Simulation summary

Ga-site vacancy close to the Al2SiO5/GaN(0001) interface, 0.8 Å into the GaN from interface 1, the Ga face, (0001), of GaN against Al2SiO5, at a site bonded to 3 N + 1 O; TASK (remark: one site in one model; a broken-symmetry spin state; the same calculation in HSE06 missed its lab check); Hubbard U of the defect level, U_eff, with q = 0 as the middle charge state: 0.30 eV; Hubbard U of the defect level, U_eff, with q = -1 as the middle charge state: 0.63 eV
interstitial O at the interfaces of SiO2 with both polar surfaces of 4H-SiC, 0.3 Å into the 4H-SiC from interface 1, the Si face, (0001), of 4H-SiC against SiO2, bonded to 1 C + 1 Si at charge 0, bonded to 4 Si at charge -2; r2SCAN meta-GGA (remark: one site in one model; its depth differs with its charge; the same calculation in HSE06 missed its lab check); Hubbard U of the defect level, U_eff, with q = -1 as the middle charge state: -4.68 eV
oxygen interstitial near the interface between orthorhombic HfO2(100) and amorphous SiO2, 0.1 Å into the orthorhombic HfO2 from interface 1, bonded to 4 Hf at charge +1, bonded to 3 Hf at charge -2; TASK (remark: one site in one model; the defect moves or rebonds away from this site; its depth differs with its charge; the same calculation in HSE06 missed its lab check); Hubbard U of the defect level, U_eff, with q = 0 as the middle charge state: 1.91 eV; Hubbard U of the defect level, U_eff, with q = -1 as the middle charge state: -1.43 eV
N on O's site near the interface of Al2O3 on Al0.25Ga0.75N(0001), 1.7 Å into the amorphous Al2O3 from interface 2, the N face, (000-1), of Al0.25Ga0.75N against Al2O3, at a site bonded to 3 Al; TASK (remark: one site in one model; includes a wider rearrangement of the stack; not converged with the cell's size; the same calculation in HSE06 missed its lab check); Hubbard U of the defect level, U_eff, with q = +2 as the middle charge state: 0.92 eV; Hubbard U of the defect level, U_eff, with q = +1 as the middle charge state: -0.76 eV
single Si vacancy in the near-interface region of Si2N2O on (001)-oriented Si, 3.5 Å into the Si from interface 1, at a site bonded to 4 Si; HSE06 hybrid DFT (remark: one site in one model; a nearby site is lower; a lower state of another sort isn't counted; a broken-symmetry spin state; this method missed its lab check); Hubbard U of the defect level, U_eff, with q = +1 as the middle charge state: 0.35 eV; Hubbard U of the defect level, U_eff, with q = 0 as the middle charge state: 0.69 eV; Hubbard U of the defect level, U_eff, with q = -1 as the middle charge state: 0.35 eV; Hubbard U of the defect level, U_eff, with q = -2 as the middle charge state: 0.42 eV
an O vacancy near the interface of Hf0.5Zr0.5O2/SiO2 on Si(001), 2.2 Å into the amorphous SiO2 from interface 4, the lower (001) face of Si against SiO2, at a site bonded to 2 Si; r2SCAN meta-GGA (remark: one site in one model; a nearby site is lower; a lower state of another sort isn't counted; the same calculation in HSE06 missed its lab check); Hubbard U of the defect level, U_eff, with q = +1 as the middle charge state: 0.42 eV
Zn on Hf's site near the interface of amorphous HfO2 on amorphous InGaZnO4, 2.6 Å into the amorphous HfO2 from interface 2, at a site bonded to 6 O; HISS (remark: one site in one model; includes a wider rearrangement of the stack; the same calculation in HSE06 missed its lab check); Hubbard U of the defect level, U_eff, with q = -1 as the middle charge state: -0.66 eV
As replacing Al near the interface between an Al2O3 overlayer and cation-terminated In0.5Ga0.5As(001), 3.2 Å into the amorphous Al2O3 from interface 1, the upper cation-terminated (001) face of In0.5Ga0.5As against Al2O3, at a site bonded to 4 O; r2SCAN meta-GGA (remark: one site in one model; not converged with the cell's size; the same calculation in HSE06 missed its lab check); Hubbard U of the defect level, U_eff, with q = +1 as the middle charge state: -1.96 eV
Cu on Ga's site near the interface of amorphous Al2O3 on amorphous InGaZnO4, 0.5 Å into the amorphous InGaZnO4 from interface 2, at a site bonded to 5 O; HSE06 hybrid DFT (remark: one site in one model); Hubbard U of the defect level, U_eff, with q = -1 as the middle charge state: 1.86 eV
O_i point defect near the interface of a-HfO2 on a-In3GaZn2O8, 0.8 Å into the amorphous HfO2 from interface 2, bonded to 3 Hf + 1 Zn at charge 0, bonded to 3 Hf + 1 Zn at charge -2; TASK (remark: one site in one model; the same calculation in HSE06 missed its lab check); Hubbard U of the defect level, U_eff, with q = -1 as the middle charge state: -0.23 eV
O_i point defect near the interface of a-HfO2 on a-InGaZn4O7, 2.4 Å into the amorphous HfO2 from interface 1, bonded to 3 Hf + 1 O at charge +2, bonded to 4 Hf at charge -2; HISS (remark: one site in one model; includes a wider rearrangement of the stack; the defect moves or rebonds away from this site; not converged with the cell's size; its depth differs with its charge; the same calculation in HSE06 missed its lab check); Hubbard U of the defect level, U_eff, with q = 0 as the middle charge state: 2.82 eV
N-doped amorphous Ga-Zn-O (one N_O, Ga:Zn = 2:1), at an O site originally bonded to Ga at 1.83 Å, Ga at 1.84 Å, Zn at 2.02 Å; HISS (remark: a learned potential made the glass; not checked against measurements, and a related check on crystals missed; a single hole may be bound too weakly; one site in one model); effective correlation energy U_eff: 1.46 eV